| Formula | Case | Method | Remark | Result |
|---|---|---|---|---|
| non-crystalline Al₂O₃ carrying 7.2 OH per nm² of surface | C atom (in a molecule with no bond to the surface; bonded to 3 H and C; one of 2 alike) of intact adsorbed SiMe3(NEt2), coverage 0.90 per nm² | r2SCAN ΔSCF on r2SCAN+rVV10 geometries | not checked against measurements; one small patch, and a learned potential made the glass; the surface is metastable, as it has a lower form | core-level C 1s binding-energy shift (relative to C bonded to 3 H and C in gaseous SiMe3(NEt2)) -0.43 eV; initial-state part of the C 1s shift (relative to C bonded to 3 H and C in gaseous SiMe3(NEt2)) 0.30 eV; final-state (screening) part of the C 1s shift (relative to C bonded to 3 H and C in gaseous SiMe3(NEt2)) -0.73 eV |
| a shorted capacitor of wurtzite Ga0.67Sc0.33N (0001) between Ti-ended TiB2(0001) electrodes | 8 cation planes thick, ordered alloy with zigzag chains of the rarer cation, AlB2-type TiB2 strained to fit the film, single domain | spin-polarized r2SCAN+rVV10 on geometries relaxed without spin | the same calculation in HSE06 missed its lab check; the electrode is strained by up to 5.3%; an interface reacted; rough, as the potential in the film isn't linear | conduction-band offset from the electrode Fermi level (P away from the interface) 0.85 eV; electron Schottky barrier height with polarization pointing toward the interface 1.25 eV; hole injection barrier at the electrode from which the polarization points away 2.58 eV; Φp (P pointing toward the interface) 2.19 eV |
| hydroxylated m-ZrO₂(1̄11) at a bridging OH coverage of 4.5 nm⁻² | surface Zr atom (bonded to 8 O; 1.9 Å below the adsorbate-free surface's top heavy atom) beside intact adsorbed Si(nPr)(OMe)3, coverage 0.75 per nm² | PBEsol ΔSCF on r2SCAN+rVV10 geometries | its lab check passed, but had no case like this; its calibration, in a metal, may not carry over; a bond of the surface opens; less sure for a transition metal in a compound | Zr 3d5/2 binding energy (referenced to the vacuum level of the adsorbate-free surface, calibrated to one measured line) 185.97 eV |
| hydroxylated α-cristobalite SiO₂(101) (single silanols, 4.9 OH/nm²) | band of the bend of OH bonded to Hf (one mode per cell) at the reacting site after the step O-HfCl(OH)2* + H2O → O-Hf(OH)3* + HCl (earlier: HfCl4 binds at O-H and loses Cl as HCl, then H2O replaces the grafted group's Cl with OH, releasing HCl (twice)), 1.6 nm² cell | PBEsol | not checked against measurements; the product may have lower forms; less sure, as it couples to atoms that were held; rough, from few k-points | IR intensity per cell summed over both in-plane directions 140 km/mol |